Simulation summary

Sc6SiTe5 (C2/m) | SevenNet-0 (machine-learned potential) | lowest optical phonon frequency at Γ (imaginary shown as negative): 12.01 cm^-1
Ir4Zn5 (I4/mmm) | PBEsol | lowest optical phonon frequency at Γ (imaginary shown as negative): 96.17 cm^-1
MgSnGe2O6 (R3) | vdW-DF2 | lowest optical phonon frequency at Γ (imaginary shown as negative): 78.33 cm^-1
YHf5N6 (C2/m) | PET-OMat-S (machine-learned potential) | lowest optical phonon frequency at Γ (imaginary shown as negative): 101.8 cm^-1
CaSc2Zn9 (C2/m) | PBEsol | lowest optical phonon frequency at Γ (imaginary shown as negative): 88.15 cm^-1
Hf3CoGa3 (C2/m) | PBEsol | lowest optical phonon frequency at Γ (imaginary shown as negative): 54.96 cm^-1
Ba4CaF10 (I4/m) | PBEsol | lowest optical phonon frequency at Γ (imaginary shown as negative): 88.75 cm^-1
SrPtZn (P-6m2) | MACE-MPA-0 (machine-learned potential) | lowest optical phonon frequency at Γ (imaginary shown as negative): 78.63 cm^-1
Pd7InGe2 (I4/mmm) | PET-OMAD-S (machine-learned potential) | lowest optical phonon frequency at Γ (imaginary shown as negative): 71.45 cm^-1
Sr5MgIn4 (P4/mmm) | PET-OMat-S (machine-learned potential) (remark: doubtful: it relaxed to a cell whose proportions differ from the given one's by over 8%) | lowest optical phonon frequency at Γ (imaginary shown as negative): 34.40 cm^-1
Ti3W4 (R-3m) | EAM (force field) | lowest optical phonon frequency at Γ (imaginary shown as negative): 125.1 cm^-1
Ni5GeS2 (I4/mmm) | rVV10 | lowest optical phonon frequency at Γ (imaginary shown as negative): 88.66 cm^-1
PtIn4 (P4/nbm) | PET-OMat-S (machine-learned potential) | lowest optical phonon frequency at Γ (imaginary shown as negative): 37.81 cm^-1
Ti4InSnC2 (P-6m2) | PBEsol | lowest optical phonon frequency at Γ (imaginary shown as negative): 68.88 cm^-1
platinum digermanide (PtGe2) (Fm-3m) | PBEsol | lowest optical phonon frequency at Γ (imaginary shown as negative): 164.6 cm^-1
Fe4Co3Pd (I4/mmm) | PET-OMat-S (machine-learned potential) | lowest optical phonon frequency at Γ (imaginary shown as negative): 124.8 cm^-1